Relaxed structures from a DFT study of Ti(N(CH3)2)4 adsorbed on Si-terminated C54-TiSi2(111) precovered with 13.2 H per nm²

They can include metastable forms and reference structures, such as a clean host or a free molecule. Learned potentials proposed many of the starting structures, and made any amorphous part.

A slab (C8H48N4Si64Ti33), relaxed in rev-vdW-DF2 with the first 40 atoms held:
157
Lattice="13.9682 0 0 -5.9337 13.0041 0 0 0 27.5" pbc="T T F"
Si 10.981 0.555 6
Si 1.509 2.181 6
Si 6.006 3.806 6
Si 10.502 5.432 6
Si 1.03 7.057 6
Si 5.526 8.683 6
Si -3.946 10.308 6
Si 0.551 11.934 6
Si 8.08 1.548 6.934
Si -1.392 3.174 6.934
Si 3.104 4.799 6.934
Si 7.601 6.425 6.934
Si -1.871 8.05 6.934
Si 2.625 9.676 6.934
Si 7.122 11.301 6.934
Si -2.35 12.927 6.934
Ti 13.449 0.798 7.256
Ti 3.977 2.423 7.256
Ti 8.473 4.049 7.256
Ti -0.999 5.674 7.256
Ti 3.498 7.3 7.256
Ti 7.994 8.925 7.256
Ti -1.478 10.551 7.256
Ti 3.019 12.176 7.256
Ti 6.051 0.165 8.19
Ti 10.548 1.791 8.19
Ti 1.076 3.416 8.19
Ti 5.572 5.042 8.19
Ti 10.068 6.667 8.19
Ti 0.597 8.293 8.19
Ti 5.093 9.918 8.19
Ti -4.379 11.544 8.19
Si 1.948 1.04 8.512
Si 6.445 2.666 8.512
Si 10.941 4.291 8.512
Si 1.469 5.917 8.512
Si 5.965 7.542 8.512
Si -3.506 9.168 8.512
Si 0.99 10.793 8.512
Si 5.486 12.419 8.512
Si 8.534 0.424 9.426
Si 13.03 2.043 9.444
Si 8.02 5.296 9.428
Si -1.45 6.921 9.43
Si 3.032 8.576 9.426
Si 7.586 10.169 9.426
Si -1.911 11.804 9.42
Si 3.519 3.67 9.463
Si 4.361 1.274 9.749
Si 8.825 2.913 9.702
Si -0.656 4.531 9.68
Si 3.825 6.173 9.713
Si 8.315 7.776 9.692
Si -1.141 9.409 9.692
Si 3.38 11.047 9.707
Si 7.897 12.661 9.723
Si 0.933 7.135 10.637
Si 0.519 12.061 10.614
Si 10.982 0.627 10.689
Si 1.537 2.225 10.732
Si 5.971 3.882 10.705
Si 10.45 5.491 10.683
Si 5.428 8.764 10.681
Si -4.044 10.32 10.811
Ti 6.826 1.533 10.948
Ti 11.274 3.119 10.965
Ti 6.259 6.375 10.964
Ti -3.174 7.961 10.965
Ti 1.319 9.648 11.049
Ti 5.882 11.252 10.96
Ti 1.776 4.773 11.052
Ti -3.54 12.808 11.103
Ti 13.401 0.837 11.944
Ti 8.378 4.095 11.941
Ti -1.129 5.736 11.885
Ti 3.318 7.414 11.93
Ti 7.787 8.921 11.948
Ti -1.506 10.631 11.877
Ti 2.981 12.267 11.922
Si 9.254 1.771 12.02
Ti 3.947 2.418 11.98
Si -0.302 3.341 11.958
Si 4.203 4.998 11.994
Si 8.7 6.621 11.989
Si 3.814 9.987 12.07
Si -0.81 8.248 12.162
Si 4.986 0.097 12.278
Si 8.212 11.451 12.27
H 2.187 8.803 12.457
H -2.932 11.773 12.514
Si 6.468 2.554 13.242
Si 10.912 4.221 13.206
Si 1.026 6.164 13.249
Si 5.827 7.401 13.22
Si 0.77 11.19 13.159
Si 5.508 12.334 13.221
Si 1.988 0.915 13.3
H -1.323 9.37 13.312
H -2.365 5.648 13.428
H 6.443 8.868 13.415
H 1.741 12.426 13.392
H 12.114 0.766 13.459
H 0.487 1.476 13.502
H 2.66 2.359 13.509
H 4.976 3.082 13.527
H 7.138 3.992 13.491
H 9.422 4.77 13.485
H 2.085 7.303 13.504
H 4.343 7.999 13.478
H 4.011 12.913 13.464
H 8.69 8.749 13.729
Si 8.778 10.255 14.189
H 6.751 1.906 14.568
H 0.883 3.455 14.592
H 11.18 3.606 14.557
H 3.131 4.395 14.64
H 6.041 6.832 14.6
H -3.747 10.34 14.581
H 0.86 10.693 14.581
H 5.724 11.706 14.568
H 2.195 0.331 14.673
H -2.3 7.721 14.797
N 1.339 5.497 15.028
H -0.515 4.438 15.089
H 3.386 6.106 15.091
H 2.086 8.77 15.095
C 0.554 4.259 15.271
C 2.777 5.214 15.29
H 7.913 10.304 15.408
H -1.364 9.98 15.553
H -1.774 6.277 15.687
C -1.963 7.361 15.786
H 3.729 8.652 15.776
C 2.676 8.893 16.02
N -0.771 8.065 16.233
H 0.689 3.913 16.308
H 2.927 4.902 16.337
H 2.621 9.963 16.296
Ti 0.721 6.959 16.547
H -2.797 7.493 16.504
C -0.999 9.478 16.467
H -0.073 9.969 16.79
N 2.166 8.042 17.087
H -1.767 9.616 17.254
N 0.231 5.967 18.094
H 2.213 5.222 18.225
H 3.952 7.931 18.218
C 2.885 8.206 18.332
H -1.767 6.581 18.351
H 0.945 4.044 18.666
C 1.233 5.113 18.713
H 2.853 9.26 18.667
H -1.454 4.871 18.769
C -1.036 5.897 18.797
H 2.443 7.584 19.121
H 1.367 5.372 19.781
H -0.911 6.172 19.862

A slab (C8H48N4Si64Ti33), relaxed in rev-vdW-DF2 with the first 40 atoms held:
157
Lattice="13.9682 0 0 -5.9337 13.0041 0 0 0 27.5" pbc="T T F"
Si 10.981 0.555 6
Si 1.509 2.181 6
Si 6.006 3.806 6
Si 10.502 5.432 6
Si 1.03 7.057 6
Si 5.526 8.683 6
Si -3.946 10.308 6
Si 0.551 11.934 6
Si 8.08 1.548 6.934
Si -1.392 3.174 6.934
Si 3.104 4.799 6.934
Si 7.601 6.425 6.934
Si -1.871 8.05 6.934
Si 2.625 9.676 6.934
Si 7.122 11.301 6.934
Si -2.35 12.927 6.934
Ti 13.449 0.798 7.256
Ti 3.977 2.423 7.256
Ti 8.473 4.049 7.256
Ti -0.999 5.674 7.256
Ti 3.498 7.3 7.256
Ti 7.994 8.925 7.256
Ti -1.478 10.551 7.256
Ti 3.019 12.176 7.256
Ti 6.051 0.165 8.19
Ti 10.548 1.791 8.19
Ti 1.076 3.416 8.19
Ti 5.572 5.042 8.19
Ti 10.068 6.667 8.19
Ti 0.597 8.293 8.19
Ti 5.093 9.918 8.19
Ti -4.379 11.544 8.19
Si 1.948 1.04 8.512
Si 6.445 2.666 8.512
Si 10.941 4.291 8.512
Si 1.469 5.917 8.512
Si 5.965 7.542 8.512
Si -3.506 9.168 8.512
Si 0.99 10.793 8.512
Si 5.486 12.419 8.512
Si 8.531 0.437 9.432
Si 13.033 2.04 9.431
Si 8.027 5.294 9.434
Si -1.453 6.926 9.42
Si 3.019 8.592 9.444
Si 7.582 10.169 9.422
Si -1.915 11.83 9.408
Si 3.522 3.687 9.457
Si 4.37 1.297 9.744
Si 8.838 2.91 9.727
Si -0.655 4.54 9.675
Si 3.829 6.184 9.714
Si 8.329 7.778 9.702
Si -1.128 9.402 9.684
Si 3.38 11.069 9.7
Si 7.898 12.666 9.724
Si 0.939 7.164 10.645
Si 0.428 12.046 10.567
Si 10.975 0.648 10.699
Si 1.543 2.232 10.723
Si 5.988 3.866 10.713
Si 10.452 5.5 10.694
Si 5.433 8.772 10.677
Si -4.063 10.319 10.81
Ti 11.318 3.142 10.942
Ti 1.788 4.785 11.042
Ti 6.274 6.38 10.969
Ti -3.148 7.972 10.996
Ti 5.889 11.267 10.956
Ti 6.88 1.481 11.072
Ti 1.331 9.705 11.144
Ti -3.578 12.811 11.085
Ti -1.139 5.703 11.895
Ti 3.323 7.427 11.934
Ti -1.585 10.597 11.869
Ti 2.935 12.313 11.901
Ti 13.386 0.841 11.951
Ti 3.939 2.448 11.982
Si -0.262 3.341 11.95
Ti 8.384 4.102 11.953
Si 4.214 5.013 11.993
Si 8.716 6.63 12.006
Ti 7.781 8.923 11.954
Si 3.84 10.025 12.036
Si 9.366 1.845 12.076
Si -0.747 8.189 12.124
Si 4.846 0.143 12.253
Si 8.218 11.457 12.268
H 2.227 8.81 12.504
H -2.869 11.851 12.512
H 7.432 0.357 12.553
Si 10.906 4.167 13.209
Si 1.041 6.168 13.225
Si 5.826 7.417 13.222
Si 0.401 11.408 13.208
Si 5.471 12.31 13.228
Si 1.98 0.939 13.283
Si 6.465 2.621 13.292
H 6.437 8.888 13.415
H 12.091 0.733 13.484
H 0.473 1.482 13.506
H 2.635 2.387 13.493
H 4.959 3.137 13.527
H 7.116 4.064 13.502
H 9.434 4.74 13.498
H -2.347 5.587 13.455
H 2.114 7.293 13.504
H 4.341 8.004 13.483
H 3.964 12.827 13.524
H -0.924 10.481 13.628
H 8.684 8.756 13.738
Si 8.787 10.262 14.189
H 2.207 0.346 14.649
H 6.718 2 14.636
H 11.178 3.54 14.552
H 3.083 4.368 14.629
H 6.037 6.852 14.604
H -3.736 10.34 14.571
H 5.707 11.652 14.558
H 0.809 3.478 14.652
H 0.711 11.665 14.669
H -2.4 7.722 14.825
H 1.597 9.105 14.884
N 1.325 5.522 15.013
H -0.561 4.525 15.086
H 3.386 6.071 15.087
H 3.347 9.171 15.196
C 0.499 4.32 15.293
C 2.752 5.195 15.279
H 7.931 10.326 15.414
H -1.538 9.996 15.6
H -1.813 6.285 15.69
C 2.353 9.247 15.677
C -2.021 7.364 15.801
H 2.236 10.277 16.066
N -0.83 8.092 16.204
H 0.608 4.018 16.346
H 2.886 4.874 16.324
Ti 0.75 7.088 16.436
H -2.831 7.476 16.549
C -1.09 9.494 16.476
N 2.196 8.263 16.741
H -0.163 10.018 16.741
H -1.802 9.594 17.319
H 4.195 8.288 17.43
C 3.162 8.434 17.804
N 0.432 6.146 18.062
H 2.458 5.528 18.177
H 3.107 9.456 18.224
H -1.598 6.637 18.35
H 2.981 7.721 18.619
H 1.277 4.314 18.736
C 1.501 5.398 18.703
C -0.804 6.045 18.818
H -1.144 4.993 18.887
H 1.648 5.737 19.746
H -0.663 6.412 19.853

A slab (C8H48N4Si64Ti33), relaxed in rev-vdW-DF2 with the first 40 atoms held:
157
Lattice="13.9682 0 0 -5.9337 13.0041 0 0 0 27.5" pbc="T T F"
Si 10.981 0.555 6
Si 1.509 2.181 6
Si 6.006 3.806 6
Si 10.502 5.432 6
Si 1.03 7.057 6
Si 5.526 8.683 6
Si -3.946 10.308 6
Si 0.551 11.934 6
Si 8.08 1.548 6.934
Si -1.392 3.174 6.934
Si 3.104 4.799 6.934
Si 7.601 6.425 6.934
Si -1.871 8.05 6.934
Si 2.625 9.676 6.934
Si 7.122 11.301 6.934
Si -2.35 12.927 6.934
Ti 13.449 0.798 7.256
Ti 3.977 2.423 7.256
Ti 8.473 4.049 7.256
Ti -0.999 5.674 7.256
Ti 3.498 7.3 7.256
Ti 7.994 8.925 7.256
Ti -1.478 10.551 7.256
Ti 3.019 12.176 7.256
Ti 6.051 0.165 8.19
Ti 10.548 1.791 8.19
Ti 1.076 3.416 8.19
Ti 5.572 5.042 8.19
Ti 10.068 6.667 8.19
Ti 0.597 8.293 8.19
Ti 5.093 9.918 8.19
Ti -4.379 11.544 8.19
Si 1.948 1.04 8.512
Si 6.445 2.666 8.512
Si 10.941 4.291 8.512
Si 1.469 5.917 8.512
Si 5.965 7.542 8.512
Si -3.506 9.168 8.512
Si 0.99 10.793 8.512
Si 5.486 12.419 8.512
Si 8.479 0.46 9.408
Si 13.015 2.068 9.397
Si 3.484 3.719 9.415
Si 7.996 5.33 9.429
Si -1.464 6.96 9.413
Si 3.059 8.565 9.411
Si 7.568 10.206 9.41
Si -1.915 11.805 9.401
Si 4.308 1.317 9.687
Si 8.812 2.951 9.728
Si -0.654 4.571 9.691
Si 3.84 6.169 9.718
Si 8.354 7.807 9.711
Si -1.115 9.421 9.735
Si 3.365 11.069 9.72
Si 7.854 12.675 9.732
Si 5.869 3.909 10.482
Si 5.506 8.773 10.517
Si 0.996 7.156 10.596
Si -3.933 10.382 10.594
Si 11.004 0.609 10.691
Si 1.5 2.279 10.68
Si 10.459 5.501 10.659
Si 0.564 12.039 10.676
Ti 11.268 3.108 10.938
Ti -3.677 12.872 10.925
Ti 6.741 1.543 10.991
Ti 1.371 9.644 10.967
Ti 5.861 11.223 11.025
Ti 1.78 4.792 11.101
Ti 6.246 6.373 11.079
Ti -3.122 7.997 11.073
Si -0.331 3.343 11.943
Ti -1.12 5.792 11.901
Ti 3.35 7.351 11.911
Ti 7.911 8.949 11.947
Si 4.615 0.077 11.96
Ti 13.445 0.764 12.039
Si 9.17 1.73 11.997
Ti 3.903 2.427 11.967
Ti -1.532 10.543 12.02
Ti 2.979 12.201 12.032
Ti 8.505 4.112 12.06
Si 8.676 6.638 12.058
Si 3.757 9.852 12.131
Si 4.192 4.995 12.179
Si -0.511 8.253 12.205
Si 8.362 11.399 12.177
H -2.264 7.153 12.531
Si 6.101 3.578 12.778
Si 5.567 8.306 12.83
Si 1.975 0.945 13.186
H 4.597 1.115 13.227
Si 11.065 4.109 13.211
Si 1.13 6.321 13.199
Si -3.81 9.579 13.158
Si 0.981 10.774 13.184
Si 5.491 12.371 13.24
H 8.809 2.694 13.285
H 8.374 7.694 13.295
H -1.218 9.202 13.339
H 2.623 2.388 13.443
H 2.12 7.546 13.445
H -2.888 10.871 13.362
H 3.413 10.902 13.357
H -0.528 11.36 13.446
H 1.593 12.251 13.417
H 7.968 12.454 13.375
H 9.938 0.031 13.453
H 12.108 0.788 13.493
H 0.493 1.586 13.456
H 9.619 4.837 13.479
H -2.084 5.433 13.545
H 6.767 9.104 13.546
H 7.3 4.381 13.554
H 2.207 0.312 14.533
H 1.197 10.17 14.547
H 11.254 3.466 14.563
H -3.757 9.115 14.598
H 5.66 11.741 14.601
H 0.968 3.658 14.715
H 3.155 4.578 14.787
H -0.471 4.648 15.039
N 1.369 5.73 15.026
H -2.414 7.428 15.031
H 3.433 6.299 15.13
H 3.592 8.439 15.119
C 0.582 4.503 15.311
C 2.789 5.441 15.369
H -1.76 9.823 15.541
H 3.465 10.085 15.761
H -1.578 6.134 15.913
C -1.909 7.182 15.981
C 3.457 9.015 16.045
N -0.788 8.076 16.226
H 0.657 4.251 16.38
H 2.874 5.196 16.442
Ti 0.926 7.311 16.423
C -1.202 9.455 16.42
H -0.333 10.108 16.562
N 2.218 8.665 16.706
H 4.332 8.834 16.703
H -2.659 7.251 16.794
H -1.871 9.544 17.299
H 1.838 10.553 17.592
C 1.959 9.49 17.877
H -1.139 5.789 18.086
N 0.91 6.32 18.073
H 1.04 9.17 18.393
H 2.956 6.703 18.45
H 2.794 9.426 18.601
C -0.247 5.729 18.721
C 2.088 6.22 18.92
H -0.07 4.66 18.954
H 2.349 5.161 19.115
H -0.476 6.237 19.679
H 1.919 6.698 19.906

A slab (C8H48N4Si64Ti33), relaxed in rev-vdW-DF2 with the first 40 atoms held:
157
Lattice="13.9682 0 0 -5.9337 13.0041 0 0 0 27.5" pbc="T T F"
Si 10.981 0.555 6
Si 1.509 2.181 6
Si 6.006 3.806 6
Si 10.502 5.432 6
Si 1.03 7.057 6
Si 5.526 8.683 6
Si -3.946 10.308 6
Si 0.551 11.934 6
Si 8.08 1.548 6.934
Si -1.392 3.174 6.934
Si 3.104 4.799 6.934
Si 7.601 6.425 6.934
Si -1.871 8.05 6.934
Si 2.625 9.676 6.934
Si 7.122 11.301 6.934
Si -2.35 12.927 6.934
Ti 13.449 0.798 7.256
Ti 3.977 2.423 7.256
Ti 8.473 4.049 7.256
Ti -0.999 5.674 7.256
Ti 3.498 7.3 7.256
Ti 7.994 8.925 7.256
Ti -1.478 10.551 7.256
Ti 3.019 12.176 7.256
Ti 6.051 0.165 8.19
Ti 10.548 1.791 8.19
Ti 1.076 3.416 8.19
Ti 5.572 5.042 8.19
Ti 10.068 6.667 8.19
Ti 0.597 8.293 8.19
Ti 5.093 9.918 8.19
Ti -4.379 11.544 8.19
Si 1.948 1.04 8.512
Si 6.445 2.666 8.512
Si 10.941 4.291 8.512
Si 1.469 5.917 8.512
Si 5.965 7.542 8.512
Si -3.506 9.168 8.512
Si 0.99 10.793 8.512
Si 5.486 12.419 8.512
Si 8.485 0.459 9.426
Si 13.03 2.048 9.417
Si 3.475 3.712 9.425
Si 8.042 5.295 9.427
Si -1.46 6.94 9.429
Si 3.07 8.56 9.427
Si 7.54 10.195 9.42
Si -1.933 11.804 9.424
Si 4.31 1.309 9.708
Si -0.643 4.532 9.723
Si 3.842 6.169 9.718
Si 8.341 7.809 9.743
Si -1.145 9.415 9.725
Si 3.373 11.06 9.704
Si 7.868 12.647 9.695
Si 8.839 2.91 9.771
Si 5.855 3.87 10.48
Si 10.97 0.616 10.616
Si 1.459 2.308 10.624
Si 1 7.157 10.598
Si -3.997 10.424 10.596
Si 10.486 5.505 10.672
Si 5.444 8.716 10.662
Si 0.531 12.054 10.665
Ti 1.308 9.649 10.92
Ti 11.314 3.105 10.958
Ti 6.277 6.314 10.99
Ti -3.677 12.913 10.961
Ti 6.797 1.54 11.051
Ti 1.79 4.807 11.104
Ti -3.143 8.023 11.066
Ti 5.898 11.234 11.077
Ti 13.367 0.812 11.872
Ti -1.086 5.766 11.921
Ti 3.396 7.377 11.93
Si 4.621 0.112 12.025
Ti 3.854 2.428 11.973
Si 8.655 6.597 12.048
Ti 7.766 8.95 12.011
Ti -1.534 10.565 12.014
Ti 2.948 12.202 11.956
Si -0.226 3.285 12.138
Ti 8.561 4.05 12.094
Si 3.631 9.86 12.052
Si 9.359 1.645 12.239
Si 4.245 5 12.159
Si -0.535 8.252 12.197
Si 8.406 11.472 12.234
H -2.229 7.151 12.499
H 6.397 10.19 12.512
Si 6.127 3.587 12.788
Si -3.859 9.702 13.123
Si 0.99 10.773 13.147
Si 1.618 1.276 13.176
Si 11.116 4.101 13.238
Si 1.147 6.387 13.206
Si 5.28 12.725 13.204
H 4.495 1.151 13.285
H 2.463 2.635 13.321
Si 5.851 7.262 13.252
H 8.505 7.657 13.278
H -1.231 9.208 13.326
H 3.475 10.955 13.292
H 12.17 0.965 13.429
H 8.842 2.693 13.398
H 2.133 7.624 13.42
H -2.833 10.919 13.383
H -0.52 11.362 13.431
H 1.596 12.247 13.38
H 9.662 4.791 13.509
H 4.398 7.896 13.498
H 7.351 4.333 13.578
H -2.06 5.446 13.563
H 6.599 8.636 13.582
H 1.212 10.148 14.498
H 1.909 0.742 14.566
H 11.323 3.451 14.582
H 6.071 6.611 14.594
H -3.86 9.214 14.56
H 5.394 12.155 14.604
H 1.006 3.773 14.826
H 3.208 4.76 14.826
H -2.377 7.607 14.944
H -0.443 4.759 15.102
N 1.385 5.863 15.053
H 3.519 8.693 15.12
H 3.432 6.485 15.194
C 0.61 4.638 15.384
C 2.808 5.607 15.411
H -1.738 10.004 15.504
H -1.561 6.306 15.836
H 3.405 10.31 15.834
C -1.896 7.353 15.906
C 3.412 9.229 16.072
N -0.784 8.246 16.189
Ti 0.922 7.476 16.422
C -1.206 9.621 16.393
H 0.682 4.433 16.463
H 2.885 5.352 16.481
H -0.34 10.271 16.573
H -2.668 7.413 16.697
H 4.307 9.025 16.694
N 2.193 8.842 16.753
H -1.9 9.695 17.253
H 1.822 10.703 17.696
C 1.952 9.634 17.951
H -1.218 6.041 18.074
N 0.846 6.503 18.078
H 2.9 6.829 18.473
H 1.044 9.296 18.474
C -0.334 5.951 18.716
H 2.802 9.557 18.657
C 2.016 6.367 18.933
H -0.195 4.877 18.952
H 2.247 5.3 19.124
H -0.553 6.467 19.673
H 1.852 6.844 19.92

A slab (C8H48N4Si64Ti33), relaxed in rev-vdW-DF2 with the first 40 atoms held:
157
Lattice="13.9682 0 0 -5.9337 13.0041 0 0 0 27.5" pbc="T T F"
Si 10.981 0.555 6
Si 1.509 2.181 6
Si 6.006 3.806 6
Si 10.502 5.432 6
Si 1.03 7.057 6
Si 5.526 8.683 6
Si -3.946 10.308 6
Si 0.551 11.934 6
Si 8.08 1.548 6.934
Si -1.392 3.174 6.934
Si 3.104 4.799 6.934
Si 7.601 6.425 6.934
Si -1.871 8.05 6.934
Si 2.625 9.676 6.934
Si 7.122 11.301 6.934
Si -2.35 12.927 6.934
Ti 13.449 0.798 7.256
Ti 3.977 2.423 7.256
Ti 8.473 4.049 7.256
Ti -0.999 5.674 7.256
Ti 3.498 7.3 7.256
Ti 7.994 8.925 7.256
Ti -1.478 10.551 7.256
Ti 3.019 12.176 7.256
Ti 6.051 0.165 8.19
Ti 10.548 1.791 8.19
Ti 1.076 3.416 8.19
Ti 5.572 5.042 8.19
Ti 10.068 6.667 8.19
Ti 0.597 8.293 8.19
Ti 5.093 9.918 8.19
Ti -4.379 11.544 8.19
Si 1.948 1.04 8.512
Si 6.445 2.666 8.512
Si 10.941 4.291 8.512
Si 1.469 5.917 8.512
Si 5.965 7.542 8.512
Si -3.506 9.168 8.512
Si 0.99 10.793 8.512
Si 5.486 12.419 8.512
Si 8.492 0.474 9.431
Si -0.937 2.052 9.425
Si 3.477 3.703 9.432
Si 8.027 5.312 9.417
Si -1.463 6.962 9.403
Si 3.056 8.572 9.395
Si 7.536 10.2 9.434
Si -1.905 11.797 9.42
Si 4.3 1.308 9.71
Si -0.663 4.542 9.71
Si 3.829 6.184 9.742
Si 8.33 7.801 9.701
Si -1.132 9.418 9.716
Si 3.358 11.079 9.689
Si 7.85 12.669 9.717
Si 8.837 2.94 9.762
Si 10.906 0.618 10.503
Si 5.89 3.889 10.462
Si -4.025 10.348 10.509
Si 10.457 5.489 10.647
Si 0.986 7.175 10.58
Si 1.444 2.296 10.748
Si 5.509 8.779 10.665
Si 0.557 12.069 10.677
Ti 1.324 9.665 10.93
Ti 6.782 1.558 11.037
Ti 1.77 4.809 11.029
Ti 6.274 6.347 11.017
Ti -3.121 7.991 11.01
Ti 5.832 11.268 11.004
Ti -3.671 12.824 11.003
Ti 11.336 3.077 11.065
Ti -1.166 5.837 11.842
Ti 7.895 8.964 11.94
Ti 2.938 12.243 11.931
Si 4.636 0.098 11.99
Ti 13.459 0.829 11.984
Ti 3.888 2.444 11.984
Si 8.659 6.639 12.028
Ti 3.405 7.35 12.024
Si 3.662 9.872 11.971
Ti -1.431 10.574 11.981
Ti 8.499 4.144 12.058
Si 9.137 1.766 12.222
Si 4.146 5.007 12.222
Si -0.503 8.25 12.247
Si 8.203 11.481 12.218
Si -0.263 3.426 12.292
H -2.157 7.253 12.47
Si 6.09 3.677 12.769
Si 11.096 0.573 12.861
Si -3.808 10.233 12.859
Si 1.984 0.919 13.249
H 4.642 1.141 13.241
Si 1.095 6.336 13.166
Si 5.941 7.549 13.205
H 8.636 7.728 13.246
Si 1.054 10.753 13.194
H 3.802 10.972 13.162
Si 11.057 4.226 13.272
H -1.285 9.216 13.313
H 8.782 2.826 13.401
H 9.584 4.944 13.441
H 3.784 6.081 13.403
H 2.068 7.585 13.393
H 4.442 8.212 13.409
H 6.596 8.995 13.398
H 1.678 12.213 13.418
H 7.644 12.52 13.355
H 0.496 1.38 13.54
H 2.602 2.378 13.465
H -2.149 5.594 13.526
H -0.449 11.34 13.457
H 7.322 4.358 13.588
H -0.021 3.483 13.79
H 1.308 10.128 14.536
H 2.281 0.268 14.565
H 11.201 3.64 14.645
H 1.197 5.786 14.573
H 6.127 6.967 14.58
H 6.425 11.313 15.05
H 9.074 8.985 15.302
H 12.95 1.987 15.39
H 5.284 9.986 15.405
H 4.712 11.68 15.405
H -3.171 10.753 15.586
C 5.565 11.024 15.685
H 11.743 0.87 16.088
C 12.629 1.48 16.323
H 1.348 1.909 16.295
C 8.727 9.214 16.335
H 7.652 8.986 16.387
C -3.575 10.913 16.61
N 8.984 10.595 16.686
N -0.281 0.665 16.88
H -3.387 11.965 16.873
H 12.315 2.278 17.029
H 9.262 8.514 17.011
N 5.898 11.134 17.089
C 0.892 1.454 17.2
H -2.976 10.276 17.294
Ti 7.656 11.812 17.404
H 1.663 0.84 17.691
H 4.523 9.678 17.779
H 3.915 11.353 17.804
H 0.641 2.285 17.891
C 4.819 10.731 17.962
H 5.126 10.826 19.012
N 7.905 11.793 19.307
H 8.886 9.931 19.39
H 12.935 0.675 19.57
C 8.551 10.735 20.06
C 7.469 12.88 20.164
H -4.533 11.113 20.615
H 0.282 0.316 20.728
H 7.864 10.295 20.81
H 6.728 12.533 20.912

A slab (C8H48N4Si64Ti33), relaxed in rev-vdW-DF2 with the first 40 atoms held:
157
Lattice="13.9682 0 0 -5.9337 13.0041 0 0 0 27.5" pbc="T T F"
Si 10.981 0.555 6
Si 1.509 2.181 6
Si 6.006 3.806 6
Si 10.502 5.432 6
Si 1.03 7.057 6
Si 5.526 8.683 6
Si -3.946 10.308 6
Si 0.551 11.934 6
Si 8.08 1.548 6.934
Si -1.392 3.174 6.934
Si 3.104 4.799 6.934
Si 7.601 6.425 6.934
Si -1.871 8.05 6.934
Si 2.625 9.676 6.934
Si 7.122 11.301 6.934
Si -2.35 12.927 6.934
Ti 13.449 0.798 7.256
Ti 3.977 2.423 7.256
Ti 8.473 4.049 7.256
Ti -0.999 5.674 7.256
Ti 3.498 7.3 7.256
Ti 7.994 8.925 7.256
Ti -1.478 10.551 7.256
Ti 3.019 12.176 7.256
Ti 6.051 0.165 8.19
Ti 10.548 1.791 8.19
Ti 1.076 3.416 8.19
Ti 5.572 5.042 8.19
Ti 10.068 6.667 8.19
Ti 0.597 8.293 8.19
Ti 5.093 9.918 8.19
Ti -4.379 11.544 8.19
Si 1.948 1.04 8.512
Si 6.445 2.666 8.512
Si 10.941 4.291 8.512
Si 1.469 5.917 8.512
Si 5.965 7.542 8.512
Si -3.506 9.168 8.512
Si 0.99 10.793 8.512
Si 5.486 12.419 8.512
Si 8.49 0.469 9.434
Si 13.025 2.059 9.419
Si 3.476 3.711 9.424
Si 8.031 5.311 9.412
Si -1.465 6.97 9.411
Si 3.074 8.572 9.39
Si 7.54 10.2 9.431
Si -1.905 11.82 9.424
Si 4.294 1.319 9.693
Si -0.675 4.553 9.714
Si 3.841 6.187 9.74
Si 8.333 7.799 9.698
Si -1.142 9.452 9.735
Si 3.354 11.079 9.688
Si 7.84 12.673 9.698
Si 8.836 2.936 9.76
Si 10.905 0.614 10.504
Si 5.91 3.891 10.467
Si 1.002 7.172 10.515
Si -4.05 10.359 10.489
Si 1.429 2.295 10.729
Si 10.463 5.492 10.652
Si 5.525 8.776 10.659
Si 0.537 12.057 10.732
Ti 1.35 9.64 10.946
Ti 6.781 1.553 11.036
Ti 1.774 4.799 11.029
Ti 6.286 6.348 11.011
Ti -3.118 8.002 11.018
Ti 5.838 11.268 10.999
Ti -3.691 12.844 10.961
Ti 11.322 3.075 11.062
Ti -1.175 5.812 11.891
Ti 7.904 8.96 11.94
Ti 2.958 12.24 11.928
Ti 13.451 0.821 11.97
Ti 3.861 2.45 11.967
Si 8.667 6.634 12.026
Ti 3.461 7.359 12.028
Si 3.698 9.87 11.952
Si 4.621 0.127 12.053
Ti 8.489 4.136 12.053
Ti -1.407 10.638 12.055
Si 9.13 1.758 12.219
Si 4.175 5.003 12.195
Si -0.621 8.307 12.19
Si 8.223 11.482 12.21
Si -0.29 3.392 12.271
H -2.171 7.257 12.516
Si 6.083 3.627 12.778
Si 1.068 6.634 12.835
Si -3.805 10.182 12.831
Si 11.099 0.587 12.863
H 3.867 10.972 13.135
Si 1.958 0.942 13.214
Si 5.976 7.538 13.208
H 8.627 7.717 13.249
Si 1.189 10.663 13.239
H -1.696 12.054 13.23
H 4.53 1.227 13.265
Si 11.023 4.184 13.283
H 7.64 12.516 13.343
H 2.544 2.417 13.42
H 8.768 2.819 13.396
H 9.561 4.92 13.448
H 3.79 6.056 13.382
H 4.483 8.197 13.416
H 6.608 8.996 13.391
H -1.26 9.219 13.374
H 0.464 1.38 13.524
H -2.2 5.56 13.542
H 2.228 7.498 13.55
H 1.765 12.136 13.469
H 7.304 4.356 13.573
H -0.269 11.066 13.618
H -0.025 3.502 13.762
H 2.272 0.288 14.527
H 1.556 9.967 14.519
H 6.172 6.961 14.583
H 11.167 3.601 14.657
H 6.433 11.283 15.042
H 9.025 8.888 15.308
H -0.88 1.937 15.431
H 5.272 9.965 15.362
H 4.723 11.667 15.39
H -3.217 10.65 15.532
C 5.565 10.994 15.664
H 11.829 0.839 16.059
C 12.717 1.423 16.342
C 8.705 9.121 16.348
H 1.453 1.771 16.433
H 7.632 8.895 16.43
C -3.589 10.822 16.567
N 8.973 10.503 16.687
H -3.394 11.877 16.811
N -0.238 0.574 16.93
H 12.392 2.217 17.048
H 9.257 8.423 17.012
N 5.888 11.071 17.072
H -2.969 10.192 17.238
C 0.943 1.324 17.312
Ti 7.653 11.715 17.422
H 4.502 9.607 17.723
H 1.671 0.68 17.831
H 3.899 11.284 17.773
C 4.8 10.656 17.928
H 0.686 2.155 18.001
H 5.098 10.731 18.982
N 7.88 11.634 19.326
H 8.879 9.782 19.38
H 12.882 0.498 19.615
C 8.526 10.566 20.064
C 7.417 12.697 20.199
H -4.572 10.94 20.641
H 0.216 0.13 20.786
H 7.832 10.101 20.793
H 6.669 12.324 20.928
